With SevenNet-l3i5 (machine-learned potential), we obtain for InAl4PSb4 (I-4) a lowest zone-centre optic mode frequency (negative when imaginary) of 65.85 cm⁻¹. Calculations on a two-dimensional (2D) nanosheet of SnInBiTe4 (uniaxially strained by +3% along a shortest lattice vector) with GW (G0W0 from PBE) yield a theoretical VBM–CBM gap of 0.54 eV.